r2SCAN predicts that a dilute Cr solute in ZrSi2 (Cmcm) (remark: it replaces Zr) has a dissolution enthalpy under solute-saturated conditions of 1.75 eV, a relaxation volume ΔV_rel of -5.9 Å³ per solute atom and a μ_solute of 3.0 μ_B. r2SCAN gives a dilute Sr solute in WFe2P12 (Pbcn) (remark: it replaces W) a dissolution enthalpy under solute-saturated conditions of 5.21 eV and a relaxation volume ΔV_rel of 31.3 Å³ per solute atom. r2SCAN gives dilute titanium at the cobalt position (Ti_Co) in τ-Co23B6 a dissolution enthalpy under solute-saturated conditions of 0.17 eV, a relaxation volume ΔV_rel of 2.1 Å³ per solute atom and a μ_solute of -0.4 μ_B. r2SCAN+rVV10 gives the dilute limit of V doping in cubic ordered InSb0.25As0.75 (P-43m, #215) (remark: it replaces In) a dissolution enthalpy under solute-saturated conditions of 1.32 eV, a relaxation volume ΔV_rel of -12.1 Å³ per solute atom and a μ_solute of 1.9 μ_B. r2SCAN predicts that the dilute limit of Ba doping in Heusler Co2MnSi (remark: it replaces Mn) has a dissolution enthalpy under solute-saturated conditions of 6.89 eV and a relaxation volume ΔV_rel of 19.8 Å³ per solute atom. r2SCAN predicts that a dilute Cu solute in V8C7 (P4332) (remark: it replaces V) has a dissolution enthalpy under solute-saturated conditions of 2.67 eV and a relaxation volume ΔV_rel of 0.3 Å³ per solute atom. r2SCAN+rVV10 predicts that the dilute limit of Sn doping in 1T-vanadium disulfide (remark: it replaces V) has a dissolution enthalpy under solute-saturated conditions of 1.09 eV and a relaxation volume ΔV_rel of 13.6 Å³ per solute atom. r2SCAN gives the dilute limit of Te doping in tetragonal diiron boride (remark: it replaces Fe) a dissolution enthalpy under solute-saturated conditions of 4.58 eV and a relaxation volume ΔV_rel of 8.2 Å³ per solute atom. r2SCAN+rVV10 predicts that the dilute limit of Sn doping in NiAs-type scandium monotelluride (remark: it replaces Te) has a dissolution enthalpy under solute-saturated conditions of 0.11 eV and a relaxation volume ΔV_rel of 2.3 Å³ per solute atom. r2SCAN predicts that the dilute limit of Rh doping in orthorhombic Co3Ga2Ge (Cmmm, #65) (remark: it replaces Co) has a dissolution enthalpy under solute-saturated conditions of 0.27 eV and a relaxation volume ΔV_rel of 5.1 Å³ per solute atom.